1. O-site C near the a-HfO2/a-InGaZnO4 interface, distance from interface 2 into the amorphous InGaZnO4: 3.7 Å: HSE06 (remark: one site in one model; shallow levels aren't counted; includes a wider rearrangement of the stack) stable charge across the gap of amorphous InGaZnO4 6 e
2. W on Ga's site near the interface of amorphous Al2O3 on amorphous InGaZnO4, 2.6 Å into the amorphous InGaZnO4 from interface 2: HISS (remark: one site in one model; shallow levels aren't counted; includes a wider rearrangement of the stack) stable charge across the gap of amorphous InGaZnO4 3 e